DFT results

When Na2FeIO6 (space group P21/c) is calculated with r2SCAN meta-GGA, the mean atomic volume is 11 Å³ per atom.
We ran r2SCAN meta-GGA on KAg₂SnF₈ (space group P2/m) and found that its mean atomic volume is 15 Å³ per atom.
When Ti₆NbZn₅ (space group Cmmm) is calculated with r2SCAN meta-GGA, the mean atomic volume is 16 Å³ per atom.
We ran r2SCAN+rVV10 on C₂₈H₂₄O₄ (space group P-1) and found that its mean atomic volume is 9 Å³ per atom.